Calculations on the etch step *MoOF2 + *F → MoOF3(g) (the Mo is an adatom, and takes F from the terrace) on Mo(110) with 3.6 F per nm² on its terrace (1.12 nm² cell) with r2SCAN+rVV10 (remark: not checked against measurements; a structure isn't fully relaxed) yield a ΔE to the adsorbed final state, prior to desorption of 0.36 eV.

With ωB97X-D3(BJ), we obtain for gaseous SiCpF3 (name: (cyclopentadienyl)trifluorosilane) a zero-point energy of 2.561 eV.